First-principles data

ErUPt6 [P4/mmm] / r2SCAN+rVV10 / chroma C* 5 / lightness L* 79 / redness a* -2 / yellowness b* -5 / least plasma energy over polarisations 1.68 eV / ratio of the second-greatest to the greatest of the three principal plasma energies 0.95
Ni₅SnAs₂ [Immm, no. 71] / Eliashberg theory (on r2SCAN's linear response, with PBEsol's spin-orbit correction) / product of λ and the phonons' mean square energy in r2SCAN, with any correction for spin-orbit coupling 129 meV² / logarithmic mean energy of the phonons that couple in r2SCAN, with any correction for spin-orbit coupling 14.5 meV
PbFCl-type gadolinium oxychloride / r2SCAN meta-GGA / bulk modulus 81 GPa
MgTeO4 [P2/c] / HSE06 hybrid DFT / birefringence at 193 nm on HSE06's bands 0.134 / refractive index at 193 nm on HSE06's bands 1.94
V3Fe [Pm-3n] / DFT (PBEsol) / density 7.17 g/cm³ / energy above competing phases -41 meV/atom / states at Fermi level 0.86 per eV per atom
NiRh₂Zn₃ [P3̄m1, no. 164] / r2SCAN meta-GGA / magnetic moment 0.00 μB/atom
CaY₂O₄ [Pnma, no. 62], (102) surface plane / r2SCAN meta-GGA / surface energy 1.24 J/m2
Cu₃MgFe₂O₈ [C2/m, no. 12], temperature: 300 / Boltzmann equation in the hybrid HSE06 (remark: without scattering by spins) / mean lattice thermal conductivity in HSE06 at 300 K 24.9 W/(m K) / lattice thermal conductivity in its worst direction at 300 K by the Boltzmann equation in HSE06 22.04 W/(m K) / ratio of the best direction's lattice thermal conductivity to the worst's at 300 K by the Boltzmann equation in HSE06 1.25
ThTiO4 [I41/a] / the RPA on formation and cohesion (on r2SCAN's orbitals) (remark: from hcp Ti) / formation energy by the RPA -3.59 eV per atom
Sr(SH)I [P6₃mc, no. 186], (101̄1) surface plane / r2SCAN+rVV10 / surface energy 0.39 J/m2
K3AuTe [Cmcm], (041) surface / r2SCAN meta-GGA / ionization potential 3.59 eV
CuGaGeTe₄ [I4̄, no. 82] / HSE06 hybrid DFT / calculated band gap 0.87 eV
Hf₃Ti₂Al₃ [R3̄m, no. 166] / r2SCAN, with independent particles / film's extinction coefficient k at 365 nm 2.87 / film's refractive index n at 365 nm 2.37
Al₂BiP [I4̄2d, no. 122] / r2SCAN+rVV10 / formation energy -0.30 eV/atom
3R-copper gallium oxide / r2SCAN meta-GGA / lattice thermal conductivity in its best direction at 300 K by the Boltzmann equation in r2SCAN 43.79 W/(m K)
Nb₄CoSi [P4/mcc, no. 124] / r2SCAN meta-GGA / volume 15.9 Å³/atom
La₃AlO [Pm3̄m, no. 221] / r2SCAN meta-GGA / density 5.98 g/cm³ / energy above competing phases -31 meV/atom / cohesive energy 5.10 eV/atom / states at Fermi level 0.48 per eV per atom
Pt₂Sn₃ [P6₃/mmc, no. 194] / Meep, on r2SCAN / contrast of the mask's dense lines 93.3 % / mask's difference in best focus between two pitches 9.4 nm
LiYMo2O8 [I-4] / r2SCAN meta-GGA / calculated Kane energy of the transition across the least direct gap 0.04 eV
Tl₄As₂O₇ [C2/c, no. 15] / r2SCAN+rVV10 with the gap of HSE06, with independent particles / film's extinction coefficient k at 633 nm 0.00 / film's refractive index n at 633 nm 2.24
BaGaBi₂ [Cmcm, no. 63] / r2SCAN meta-GGA / width of the hyperbolic range of photon energy 0.30 eV / chroma C* 8 / lightness L* 67 / redness a* 6 / yellowness b* -5 / least plasma energy over polarisations 1.35 eV
Cu2ZnSiTe2S2 [Fmm2] / HSE06 hybrid DFT / calculated least direct gap 0.96 eV
Ca₅Ga₆O₁₄ [Cmc2₁, no. 36], (110) surface plane / r2SCAN meta-GGA / ionization potential 6.00 eV
BaCaAg [P2₁/c, no. 14] / r2SCAN meta-GGA / width of the clear window above the lowest plasmon 0.00 eV / width of the hyperbolic range of photon energy 0.00 eV / chroma C* 11 / lightness L* 85 / redness a* 0.00 / yellowness b* 11
Li₂ZnSnSe₄ [I4̄, no. 82], temperature: 300 / Boltzmann equation in PET-MAD, on a structure that the potential relaxed and DFT didn't / share of the lattice thermal conductivity that is tunnelling between modes at 300 K by the Boltzmann equation in a learned potential 0.96 % / share of the heat-carrying phonons' scattering that is by four-phonon collisions at 300 K by the Boltzmann equation in a learned potential 15.8 % / free path beyond which half of the heat is carried at 300 K by the Boltzmann equation in a learned potential 107.7 nm / lattice thermal conductivity along a at 300 K by the Boltzmann equation in a learned potential 5.89 W/(m K) / lattice thermal conductivity along b at 300 K by the Boltzmann equation in a learned potential 5.89 W/(m K) / lattice thermal conductivity along c at 300 K by the Boltzmann equation in a learned potential 7.90 W/(m K)
Nd2Co2In [Cmmm] / r2SCAN meta-GGA / density 7.59 g/cm³ / energy above competing phases 39 meV/atom / states at Fermi level 0.49 per eV per atom
NiRh₂Se₄ [C2/m, no. 12] / r2SCAN+rVV10 / density 7.64 g/cm³ / energy above competing phases 45 meV/atom / cohesive energy 4.35 eV/atom / states at Fermi level 0.37 per eV per atom
Ti₈C₄N₃ [C2/m, no. 12] / r2SCAN meta-GGA / highest vibration at Γ, without the longitudinal shift 722 cm⁻¹ / lowest optical vibration 190 cm⁻¹ / root-mean-square frequency of the vibrations 454 cm⁻¹
CaNiSiN [P4/nmm, no. 129] / r2SCAN meta-GGA / resistivity at 300 K of a square wire 8 nm wide in r2SCAN, with any correction for spin-orbit coupling 34.0 μΩ cm / Drude lifetime of the electrons at 300 K in r2SCAN, with any correction for spin-orbit coupling 14.8 fs / phonon-limited resistivity at 77 K by Ziman's formula in r2SCAN, with any correction for spin-orbit coupling 2.32 μΩ cm / plasma energy in r2SCAN, with any correction for spin-orbit coupling 3.48 eV / rise of the phonon-limited resistivity with temperature at 300 K in r2SCAN, with any correction for spin-orbit coupling 0.420 % per K / ratio of the highest to the lowest resistivity by direction in r2SCAN, with any correction for spin-orbit coupling 2.23
NiAs-type scandium monotelluride / r2SCAN, from the optical spectrum / plasma energy of the free electrons 3.24 eV
SrPd₂Sn₄ [Cmcm, no. 63], (100) surface plane / r2SCAN+rVV10 / surface energy 0.99 J/m2
Sc₃N₂S [P6₃/mmc, no. 194] / r2SCAN meta-GGA / density 4.05 g/cm³ / energy above competing phases 21 meV/atom / cohesive energy 6.24 eV/atom / states at Fermi level 0.21 per eV per atom